Al0.25Ga0.75N coherently grown on (0001)-oriented GaN, Ga atom (bonded to 1 H at 1.83 Å and 4 N at 1.98 to 2.03 Å; bonded to the added H; 6.1 Å into the Al0.25Ga0.75N from the interface at the N face (000-1) of GaN) at interstitial H (charge -1; 5.4 Å into the Al0.25Ga0.75N from the interface at the N face (000-1) of GaN) in a stack by HSE06 ΔSCF (remark: atoms' shifts narrowly missed their lab check; one small model of the interface; the alloy is an ordered stand-in; includes this model's interface dipole) => Ga 2p BE shift (reference: mean line position inside defect-free GaN) -0.62 eV
hydroxylated m-ZrO2(-111) surface (4.5 bridging OH/nm²), reaction SiMe2(NMe2)2 → SiMe2(NMe2)* + NMe2* (SiMe2(NMe2)2 = bis(dimethylamino)dimethylsilane), 1.33 nm² supercell by r2SCAN+rVV10 (remark: not checked against measurements) => ΔE, separated reactants → adsorbed products, annealed surface -1.20 eV
the aqueous cleavage of the Si-O bond of SiH2(OSiH3)-OSiH3 (a cluster model of hydrogen silsesquioxane) by F⁻, 3 further explicit waters, etchant at 1 mol/L, associative path by B3LYP-D4/C-PCM (remark: this method missed its lab check; rough, as its top isn't a saddle) => Gibbs free energy at 25 °C of the upper point relative to the lower point (points taken from the ωB97M-V barrier) 112.0 kJ/mol
the gas-phase dissociation SnCl2(NMe2)⁺ → SnCl(NMe2) + Cl⁺ by ωB97M-V//ωB97X-D3(BJ) (remark: not checked against measurements) => ΔE of dissociation at 0 K 7.22 eV
decomposition of AlH(CH3)2* to Al(CH3)2* + H* over Al/Ni-terminated NiAl(110) in the presence of coadsorbed CO (8.5 nm⁻²), surface cell area 0.94 nm² by optB88-vdW//rev-vdW-DF2 (remark: the same calculation in rev-vdW-DF2 missed its lab check on clean surfaces' barriers) => transition-state energy relative to the adsorbed reactant 0.28 eV
aqueous-phase rupture of the Ge–O linkage in Ge(OH)3-OSiH3, a cluster mimicking the oxide on SiGe, by the OH⁻ anion, microsolvated by 3 extra waters, 1 mol/L etchant, associative route by DLPNO-CCSD(T)/CBS//B3LYP-D4 plus ωB97M-V/SMD solvation (remark: this method missed its lab check; the change with temperature is unreliable) => log10 of the per-bond transition state theory rate in s⁻¹ at 80 °C in 1 M etchant 6.6
hydrolysis of the Si–N bond in the silicon nitride cluster model Si(NHSiH3)(OH)2-NHSiH3 by water in aqueous solution, neat H₂O, associative path, 3 added explicit H₂O by ωB97M-V/SMD//B3LYP-D4 (remark: this method missed its lab check) => ΔE_elec of the reactant complex vs. separated reactants -38.8 kJ/mol, electronic energy ΔE of transition state 1 (2 hydrogen transfers and Si–O bond formation) referenced to the free reactants 31.1 kJ/mol, electronic energy of the first intermediate (adduct) relative to the separated reactants 24.8 kJ/mol, ΔE(TS2, H transfer) relative to separated reactants 24.8 kJ/mol, Eel(INT2, adduct) − Eel(separated reactants) -37.5 kJ/mol, electronic energy of the silicon–nitrogen bond cleavage transition state (TS3) referenced to the infinitely separated reactants -34.3 kJ/mol
(101) facet of SiO2 (α-cristobalite) terminated by NH2 at an areal density of 4.9 nm⁻², band of the antisymmetric C-H stretch of CH3 bonded to N (the higher in wavenumber of 2 such; 2 modes per cell) at the reacting site after the step N-H* + Hf(NEtMe)4 → N-Hf(NEtMe)3* + HNEtMe, cell area 1.6 nm² by rev-vdW-DF2 (remark: one of several forms of this termination; the product may have lower forms) => average length of the stretching bonds 1.103 Å
4H-SiC (P63mc), Fe on C's site, on the 2a site with 4 Si neighbours at a mean 1.89 Å by HSE06 hybrid DFT (remark: this method missed its lab check on levels) => E_ZPL (hole capture, initial charge 0) 1.89 eV, Franck–Condon relaxation energy on hole trapping by the 0 charge state 0.50 eV, mean phonon energy of the q → q + 1 hole-capture transition with q = 0 71 meV, lower bound on the HR factor for hole capture at charge 0 7.1, classical hole capture barrier (q = 0) 0.95 eV, free-to-bound emission peak (radiative hole capture, initial q = 0) 1.39 eV
SiH3Br bound to the Si-terminated (210) face of TiSi (unit cell with b < c < a) by RPBE//rev-vdW-DF2 (remark: the same calculation in rev-vdW-DF2 missed its lab check) => adsorption energy ΔE_ads (exothermic negative) -0.64 eV, E_form (ref. SiH4(g), HBr(g), H2(g)) -1.32 eV
OH-terminated m-HfO2(-111) (terminal OH: 2.3 nm⁻², bridging OH: 2.3 nm⁻²), Hf atom (in C5H6HfO; bonded to O and 5 C, and to 3 O of the surface) of the adsorbed product of the step (O)2Hf(C5H5)(NMe2)* + H2O → (O)2Hf(C5H5)(OH)* + HNMe2 (earlier: HfCp(NMe2)3 binds at O-H and loses NMe2 as HNMe2, then the grafted group loses NMe2 as HNMe2 to another O-H), coverage = 0.76/nm2 by r2SCAN ΔSCF on r2SCAN+rVV10 geometries (remark: not checked against measurements; the product may have lower forms; less sure for a transition metal in a compound) => Hf 4f7/2 core-level shift relative to Hf bonded to 3 N and 5 C in gas-phase HfCp(NMe2)3 0.72 eV, initial-state part of the Hf 4f7/2 shift (relative to Hf bonded to 3 N and 5 C in gaseous HfCp(NMe2)3) 1.43 eV, final-state (screening) part of the Hf 4f7/2 shift (relative to Hf bonded to 3 N and 5 C in gaseous HfCp(NMe2)3) -0.71 eV
zinc blende BN, silicon interstitial, charge state 0, 1×10²⁰ defects per cm³ by r2SCAN + T-matrix and Boltzmann transport (remark: this method missed its lab check) => mean phonon-defect scattering rate at 3 THz (force-constant perturbation only) 6.7 ns⁻¹, mean phonon-defect scattering rate at 4 THz (force-constant perturbation only) 39 ns⁻¹, mean phonon-defect scattering rate at 6 THz (force-constant perturbation only) 420 ns⁻¹, mean phonon-defect scattering rate at 8 THz (force-constant perturbation only) 130 ns⁻¹, mean phonon-defect scattering rate at 12 THz (force-constant perturbation only) 180 ns⁻¹, mean phonon-defect scattering rate at 16 THz (force-constant perturbation only) 190 ns⁻¹
oxygen vacancy in amorphous mixed Ga–Zn oxide, metal ratio Ga:Zn = 5:1, 174-atom supercell, sample 1 by r2SCAN meta-GGA (remark: a learned potential made the glass; not checked against measurements; the RPA puts such levels lower in energy; corrected for the glass's own relaxation) => depth of the thermodynamic transition level ε(+2/0) below the CBM, using the most stable site for each charge 0.00 eV
aqueous-phase oxidation by the HO2⁻ anion of the Si–H bond in SiGe modeled as a Si(GeH3)3–H cluster, 1 M etchant, +3 explicit H2O, multi-step oxidation by ωB97M-V/SMD//B3LYP-D4 (remark: this method missed its lab check; the change with temperature is unreliable; probably too high, as this functional overestimates saddles with a long O-O bond) => Gibbs energy of activation at 80 °C taken as the largest increase from the reactants or any preceding minimum 103.8 kJ/mol, log10 of the per-bond transition state theory rate in s⁻¹ at 80 °C in 1 M etchant -2.5
abstraction reaction SiHCl3 + CH3 → SiCl3 + CH4 in the gas phase by transition-state theory with Eckart tunneling on ωB97M-V//ωB97X-D3(BJ) => log10 k at 100 °C (high-pressure limit, k in cm³ molecule⁻¹ s⁻¹) -15.7, log10 k at 200 °C (high-pressure limit, k in cm³ molecule⁻¹ s⁻¹) -15.0, log10 k at 300 °C (high-pressure limit, k in cm³ molecule⁻¹ s⁻¹) -14.6, log10 k at 400 °C (high-pressure limit, k in cm³ molecule⁻¹ s⁻¹) -14.2
gaseous HfMe(OMe)⁻, doublet, anion of: methoxo(methyl)hafnium by ωB97X-D3(BJ) => Hirshfeld charge of the hafnium atom -0.19 e, Hirshfeld partial charge on the methyl (Me) ligand -0.44 e, Hirshfeld fragment charge of CH3O -0.38 e, Hirshfeld spin population on the Hf atom 0.98, CH3 spin population (Hirshfeld) 0.02, Hirshfeld spin on the OMe ligand 0.00
gas-phase dissociation CrO2H(OiPr)⁺ (rearranged) → CrO2H + OiPr⁺ (rearranged) by ωB97M-V//ωB97X-D3(BJ) (remark: not checked against measurements; the double hybrid and the other functionals disagree) => ΔE of dissociation at 0 K 1.80 eV
gaseous AlH(NCO), name: hydrido(isocyanato)aluminium by ωB97M-V without VV10//ωB97X-D3(BJ) => net dipole moment 2.33 D
first transition state in the aqueous cleavage of the Si-O bond of SiF-O at a corner of the cage Si4O6, whose other corners bear H (a cluster model of SiO2) by acid hydrolysis with H3O⁺, 3 further explicit waters, etchant at 1 mol/L, associative path; at this point: Si-O forms and H transfer by B3LYP-D4/C-PCM => d(Si–O) for the bond to the leaving group 1.651 Å, magnitude of the imaginary vibrational frequency 88 1/cm, incipient Si–O bond length 2.327 Å, angle between the forming bond and the leaving-group bond 80 degrees
alpha-GaN, hydrogen interstitial complexed with magnesium substituting for gallium, charge 0, Cs symmetry, local vibrational mode: the 3rd highest of 4, a bend or wag of H across its bond to N by RPBE at r2SCAN's lattice => harmonic vibrational frequency 980 1/cm
IrAl (Pm-3m), free-standing 0.96 nm diameter [100] nanowire, 16 atoms per repeat, as Al8Ir8 by RPBE on rescaled r2SCAN geometries (remark: not checked against measurements) => energy per atom relative to the bulk crystal at 0 K 0.750 eV atom⁻¹, excess energy per unit nominal surface area at 0 K 2.09 J/m^2
conversion of adsorbed C2H2 and adsorbed oxygen into adsorbed CHC and adsorbed OH on Mo(321) by RPBE//rev-vdW-DF2 => E_act vs. separately adsorbed reactants 1.51 eV
WSi2, step along [1-11] on the (110) surface, C11b structure, unreconstructed, one layer high, from the vicinal (2 1 -1) surface with terraces 5.9 Å wide, lowest-energy edge termination in PBEsol at midway chemical potentials, whose least coordinated atom is Si with 5 neighbours, stoichiometric by DFT (PBEsol) => reduction in step energy per period due to relaxation 83 meV, total coordination deficit per step period relative to the terraces (r_cut = 3.13 Å) 4, step-edge repeat length 4.52 Å, step height 2.27 Å
GaN/Si3N4 heterostructure formed on the polar surfaces of GaN, Si atom (bonded to 4 N at 1.74 to 1.91 Å; 4.0 Å from the defect's centre; 2.2 Å into the amorphous Si3N4 from the interface at the Ga face (0001) of GaN) at a Ga dangling bond (backed by three N) (charge +1; 1.1 Å into the GaN from the interface at the Ga face (0001) of GaN) in a stack by r2SCAN ΔSCF on HSE06 geometries (remark: atoms' shifts narrowly missed their lab check; one small model of the interface; the frozen core made Si's shifts 12% too large in test molecules) => defect-induced shift in the Si 2p binding energy of the same atom 0.34 eV
reaction Cu(hfac)2* → Cu(hfac)* + hfac* on Al-terminated θ-CuAl2(001) precovered with 3.8 C2H5 per nm², 1.83 nm² cell, hfac: hexafluoroacetylacetonate by rev-vdW-DF2 (remark: the surface itself rearranges; further bonds break past the saddle) => stretched Cu-O bond length in the TS geometry (bond breaking) 2.67 Å, absolute value of the transition-state imaginary frequency, frozen slab 55 1/cm, ΔZPE‡ (forward) 0.02 eV
Al(C2H5)3Cl adsorbed on Al/Sc-terminated Al3Sc(111) by rev-vdW-DF2 (remark: this method missed its lab check) => E_form using solid Al and CH4, HCl and H2 gases as references 1.71 eV
ZnGaInO4 (P2/m), oxygen vacancy complexed with tin substituting for indium, cation-ordered model, In site with 6 nearest-neighbour O averaging 2.19 Å, O site with 1 Ga and 3 In nearest neighbours averaging 2.15 Å, net spin moment 0 μB for charge +3 and 1 μB for charge +2, metastable structure for charge +2 by r2SCAN meta-GGA (remark: one charge is never the lowest (negative U); the pair isn't bound at some charges; one vibration describes it poorly; such values missed their lab check) => Huang-Rhys parameter for charge state +3, from the relaxed geometry of charge state +2 38, effective phonon energy ħΩ in charge state +3, along the +3/+2 configuration coordinate 19 meV, effective phonon energy ħΩ in charge state +2, along the +3/+2 configuration coordinate 17 meV, FWHM at 0 K of the luminescence from hole capture by a centre of charge +2 0.35 eV
Ge-I, oxygen at a substitutional site, M_tot = 1 μ_B at q = -1, M_tot = 0 μ_B at q = -2 by HISS (remark: it has rearranged away from the named sites; such barriers missed their lab check, and real ones can be far lower) => electron capture barrier Eb (classical, CCD, initial charge state q = -1) 0.04 eV, electron capture barrier from Marcus theory (initial charge state -1) 0.03 eV, non-radiative hole-capture barrier by Marcus theory, starting from charge state -2 0.70 eV
a-InGaZnO (In:Ga:Zn = 5:1:6), O atom (bonded to 2 In and 2 Zn; 2.87 Å from the defect) at an O vacancy holding two H (charge 0; as two H on metals; the missing O was bonded to 3 In; nearest metals In at 2.0 Å, In at 2.4 Å, In at 2.5 Å, In at 2.6 Å and In at 3.1 Å) by r2SCAN meta-GGA (remark: such values missed their lab check; a learned potential made the glass; includes a lasting rearrangement of the glass) => C_Q (e²qQ/h) of ¹⁷O -1.25 MHz, η (EFG) 0.82
dissociative (e,2e) reaction of gas-phase WOBr4 leading to neutral WBr4 and the O⁺ ion by ωB97M-V//ωB97X-D3(BJ) (remark: not checked against measurements) => thermodynamic threshold energy at 0 K 19.40 eV
a-Ta2O5 (4.7 OH/nm²), reaction O-[C5H13O2Si]* + HfCl4 → O-HfCl3* + [C5H13O2Si]Cl at a full inhibitor layer of trimethoxy(propyl)silane (bound by Si(nPr)(OMe)3 + H* → SiC5H13O2* + CH4O; 1.6 per nm²), 1.27 nm² supercell by HSE06-D3(BJ)//r2SCAN+rVV10 (remark: not checked against measurements; one patch of a glass that a learned potential made; the slab has a lower form) => energy of the transition state with respect to the separated reactants 0.32 eV, activation energy Ea referenced to the adsorbed state 1.96 eV, reaction energy before product desorption, relative to the separated reactants -0.87 eV, overall reaction energy, separated reactants to separated products 0.40 eV
gas-phase reaction Co(CO)2(NO)(PH3) → Co(CO)2(NO) + PH3 by a collision-limit estimate on r2SCAN-D4//PBE0-D3(BJ) (remark: not checked against measurements; the functionals disagree widely; the program warned about an electronic state) => maximum possible log10 k∞ at 200 °C, k∞ in s⁻¹ 0.9, maximum possible log10 k∞ at 300 °C, k∞ in s⁻¹ 3.9, maximum possible log10 k∞ at 400 °C, k∞ in s⁻¹ 6.0